Simulation summary

monoclinic InGa2TeSSe in Cm, No. 8 by r2SCAN+D3(BJ) → electron band mass 0.26 mₑ